{"compound": "ordered BaZr0.75Ti0.25O3", "space_group": "P4/mmm, #123", "method": "MACE-MPA-0 (machine-learned potential)", "ΔEf [eV per atom]": -3.33}
{"compound": "W2ReO9", "space_group": "Cmmm", "method": "PET-OMat-S (machine-learned potential)", "Voigt–Reuss–Hill shear modulus [GPa]": 130.5, "E_Hill [GPa]": 327.3, "isotropic Poisson ratio (VRH)": 0.254, "longitudinal sound velocity vl (polycrystalline) [km/s]": 7.616, "polycrystalline shear wave velocity [km/s]": 4.373, "θD from the mean sound velocity [K]": 597.8}
{"compound": "zinc-blende CdS", "space_group": "F-43m", "system": "+2% uniaxial strain along [111], other dimensions held", "method": "HSE", "theoretical direct gap Eg,dir [eV]": 1.671, "experimental value": "unstrained CdS (sphalerite, F-43m): band gap 2.42 eV (298 K)"}
{"compound": "NiSe", "space_group": "Fm-3m", "system": "+1.5% biaxial strain in the (001) plane", "method": "GGA-PBEsol", "crystal density [g cm⁻³]": 7.592, "mean distance to the closest neighbouring atom [Å]": 2.433, "shortest Se nearest-neighbour distance [Å]": 2.433, "longest Se bond length in the first coordination shell [Å]": 2.488, "strain perpendicular to the (001) plane [%]": -0.739, "experimental value": "unstrained NiSe (phase not stated): density 7.2 g/cm³ (300 K)"}